Computed values

Within RPBE, Si at the Σ9 symmetric tilt GB in bcc W with boundary plane (221) and tilt axis [1-10] (solute coverage 1.11 atoms/nm²) (remark: the same calculation in r2SCAN missed its lab check) is found to have a ΔE_seg of the lowest-energy segregation site vs. the most stable bulk W site (negative = favourable) of -1.97 eV.